DFT results

orthorhombic TaNb15 in No. 65, neutral interstitial oxygen, calculated in a cell of 32 atoms by HSE06 → electronic DOS in a window of about ±0.4 eV centered on the Fermi energy 0.998 states/eV per atom
CaLaAgTe3 in P21/m by PBEsol → average volume per atom 30.2 Å^3/atom
monoclinic SbSeO in No. 5, ultrathin sheet, 4-layer-thick film by HLE17 → computed lowest direct bandgap 1.707 eV
trigonal WCr3Al2C2 in No. 156, (11-20) surface plane, 4.3 Å slab by r2SCAN → net magnetic moment μ 0.71 μB/atom
triclinic Mg3Zn4CdS2Se2Te4 in No. 1 by PBEsol → conduction-band effective mass 0.13 m_e
trigonal YCu2As2 in No. 164, (11-20) surface plane, 6.0 Å slab by r2SCAN → workfunction 4.39 eV
monoclinic HfTa3SiGe in No. 5 by HSE06 → computed bandgap energy 0.00 eV
tetragonal Ta2Ni9Al in No. 123, neutral aluminum-on-nickel antisite (site 4 of 4), calculated in a cell of 48 atoms by r2SCAN → average outward movement of the atoms coordinating the defect site 0.033 angstrom, maximum change in position of a host atom 0.122 angstrom
tetragonal MgCr2Te4 in No. 141 by PBEsol → unit-cell parameter a 8.117 angstrom, unit cell dimension c 11.45 angstrom
monoclinic Ca2Hg2Zn3S7 in No. 8 by HSE06 → mean separation ⟨d⟩ between calcium and its 4 closest neighbors 2.697 angstrom
orthorhombic ScPdAg in No. 63, (010) surface plane, 13.7 Å slab by LDA → workfunction 4.33 eV
HfPdSb in Pnma, (010) surface, 4.4 Å film by HSE06 → computed bandgap energy 0.00 eV
tetragonal NbMo2 in No. 139, (001) surface plane, 19.1 Å slab by HSE06 → workfunction 3.78 eV
monoclinic GdO2 in No. 12 by rMS-RPBEl → maximum local spin moment 6.808 Bohr magnetons
orthorhombic PdIn2 in No. 70, (010) surface plane, 9.8 Å slab by PET-OMAD-S (machine-learned potential) → surface energy σ 0.84 J/m^2
MnRh6Cd4In in Amm2 by r2SCAN → formation energy -0.22 eV/atom
Ca6Zn5Sn in Immm by PET-OMat-S (machine-learned potential) (remark: without LO-TO splitting) → top zone-centre optical mode 183 cm⁻¹
orthorhombic ZnTiO3 in No. 36 by r2SCAN+rVV10 → hole conductivity effective mass (directional harmonic mean) 1.834 m_e
tetragonal MgLi2SiS4 in No. 121 by PET-OMat-S (machine-learned potential) → C44 23.75 GPa, ν_H 0.297, isotropic aggregate V_P 6.030 km/s, transverse sound velocity v_t of the polycrystalline aggregate 3.239 km/s, Debye characteristic temperature from elastic data 394.6 K
orthorhombic Mg2Cd3Se2Te3 in No. 44, (100) surface plane, 4.5 Å slab by LDA (remark: doubtful: it includes the strain energy of another functional's geometry) → surface energy σ 0.40 J/m^2
FeNi6Ag in P4/mmm, Al substituting for Fe, 1 in 4 by PBEsol → electronic DOS in a window of about ±0.4 eV centered on the Fermi energy 1.077 states/eV per atom, spin polarization near the Fermi level -47.89 %, net spin magnetization integrated over the cell 20.34 Bohr magnetons, maximum local spin moment 2.763 Bohr magnetons
monoclinic CdZn3S2Se2 in No. 8, (010) surface plane, 9.9 Å slab by HSE06 → surface energy σ 0.38 J/m^2
Al3B5N5P3 in Cm, neutral B interstitial, 32-atom cell by rVV10 → computed largest gap near E_F 1.252 eV, computed E_LUMO − E_HOMO 0.000 eV
TiCu2, (10-10)-cut slab, ~7 Å thick, outermost Cu replaced by Ag by PBEsol → mean nearest-neighbour (NN) spacing 2.491 angstrom, distance between the outermost atomic planes 6.543 angstrom, distance from a substituent to the closest unsubstituted atom of the slab 2.640 angstrom
Ca2CuO3 in Immm, Te substituting for Cu, 1 in 5 by r2SCAN+SOC → electronic DOS in a window of about ±0.4 eV centered on the Fermi energy 0.134 states/eV per atom
Pd4AuZn5 in P4/mmm, (110) surface, 6.1 Å film by PBEsol (remark: doubtful) → electronic DOS in a window of about ±0.2 eV centered on the Fermi energy 0.286 states/eV per atom
monoclinic Ba4Si2Te7S in No. 6 by PET-OMat-S (machine-learned potential) → bulk modulus 23 GPa
tetragonal CaIrPtSi2 in No. 129, neutral platinum-on-iridium antisite, 30-atom host supercell, chemical potentials taken from the elemental phases by HSE06 (remark: doubtful: it includes the strain energy of another functional's geometry) → energy of formation 0.00 eV
orthorhombic TiNb2WAl12 in No. 35, neutral tungsten-on-niobium antisite (site 2 of 2), 48-atom host supercell, chemical potentials taken from the elemental phases by r2SCAN → energy of formation 1.17 eV
rhombohedral IrCu3 in No. 166 by MACE-MPA-0 (machine-learned potential) → G_VRH 65.12 GPa, VRH Young's modulus 173.4 GPa, C11 305.7 GPa, C12 149.1 GPa, C13 96.31 GPa, C33 263.8 GPa
tetragonal V2MoWPd8 in No. 139 by SevenNet-l3i5 (machine-learned potential) → G_VRH 56.67 GPa, VRH Young's modulus 156.2 GPa, max. Γ phonon freq. (computed cell) 254.4 cm⁻¹, mixing energy relative to VWPd4 and VMoPd4 in the P4/mmm structure -4.354 meV atom⁻¹, ν_H 0.378
LaAu4Ga3 in P4/mmm, Cd substituting for Ga (5-fold site), 1 in 12 by PBEsol → electronic DOS in a window of about ±0.4 eV centered on the Fermi energy 0.443 states/eV per atom